First-principles data

We ran r2SCAN on the Ta-V-Mo compound TaVMo₆ (P4/mmm) and found that its density of states within about 0.4 eV of the Fermi level is 0.495 states/eV per atom.